Calculated properties

When an ordered monolayer of the alcohol C18H38O (R-OH → RO* + H*, R = octadecyl, H* on a surface anion) on clean α-Al2O3(0001) surface (areal density 3.41 nm⁻², 2-molecule supercell) is calculated with rev-vdW-DF2, the number of gauche bonds in the tails is 2 per cell, the mean number of bonds to the surface is 1 per molecule and the mean bond length from the molecule's O to the surface's Al is 1.73 Å.
We ran rev-vdW-DF2 on an ordered monolayer of the sulfonic acid C4H10O3S (R-SO3H → RSO3* + ½ H2, R = butyl) on bare (110)-oriented molybdenum surface (areal density 3.58 nm⁻², 1-molecule supercell) and found that its number of gauche bonds in the tails is 0 per cell, its mean number of bonds to the surface is 3 per molecule and its mean bond length from the molecule's O to the surface's Mo is 2.26 Å.
When an ordered monolayer of the carboxylic acid C5H10O2 (R-COOH → RCOO* + H*, R = butyl, H* on a surface anion) on clean monoclinic HfO2(-111) (areal density 4.58 nm⁻², 2-molecule supercell) is calculated with rev-vdW-DF2, the number of gauche bonds in the tails is 0 per cell, the mean number of bonds to the surface is 1.5 per molecule and the mean bond length from the molecule's O to the surface's Hf is 2.18 Å.
We ran rev-vdW-DF2 on an ordered monolayer of the sulfonic acid C18H38O3S (R-SO3H → RSO3* + ½ H2, R = octadecyl) on bare (111)-oriented copper surface (areal density 4.55 nm⁻², 1-molecule supercell) and found that its number of gauche bonds in the tails is 0 per cell, its mean number of bonds to the surface is 3 per molecule and its mean bond length from the molecule's O to the surface's Cu is 2.18 Å.
When an ordered monolayer of the amine C12H27N (R-NH2 → RNH2*, R = dodecyl) on clean Cu2O(111) (areal density 4.84 nm⁻², 3-molecule supercell) is calculated with rev-vdW-DF2 (remark: a non-stoichiometric surface may be more stable; not every molecule is bonded to the surface; includes a rearrangement of the surface), the number of gauche bonds in the tails is 0 per cell, the mean number of bonds to the surface is 0.67 per molecule and the mean bond length from the molecule's N to the surface's Cu is 1.94 Å.
We ran rev-vdW-DF2 on an ordered monolayer of the alkyne C6H10 (R-C≡CH → RCC* + ½ H2, R = butyl) on bare Ru(0001) (3.97 molecules per nm², 1 per cell) and found that its number of gauche bonds in the tails is 0 per cell, its mean number of bonds to the surface is 6 per molecule and its mean bond length from the molecule's C to the surface's Ru is 2.17 Å.
We ran rev-vdW-DF2 on an ordered monolayer of the silanetriol C8H20O3Si (O-H* + R-Si(OH)3 → O-Si(OH)2R* + H2O, R = octyl) on silanol-terminated (101) alpha-cristobalite SiO2 with 4.9 Q³ Si-OH sites per nm² (areal density 4.9 nm⁻², 2-molecule supercell) (remark: the silanes aren't cross-linked) and found that its number of gauche bonds in the tails is 0 per cell, its mean number of bonds to the surface is 1 per molecule and its mean bond length from the molecule's Si to the surface's O is 1.69 Å.
When an ordered monolayer of the alcohol C4H10O (R-OH → RO* + H*, R = butyl, H* on a surface anion) on pristine (101) face of TiO2 in the anatase structure (areal density 5.17 nm⁻², 2-molecule supercell) is calculated with rev-vdW-DF2 (remark: protons moved, so the layer isn't quite the equation's product), the number of gauche bonds in the tails is 0 per cell, the mean number of bonds to the surface is 1 per molecule and the mean bond length from the molecule's O to the surface's Ti is 2.06 Å.
We ran rev-vdW-DF2 on an ordered monolayer of the alkyne C6H10 (R-C≡CH → RCC* + ½ H2, R = butyl) on bare W(110) (4.72 molecules per nm², 1 per cell) and found that its number of gauche bonds in the tails is 0 per cell, its mean number of bonds to the surface is 6 per molecule and its mean bond length from the molecule's C to the surface's W is 2.23 Å.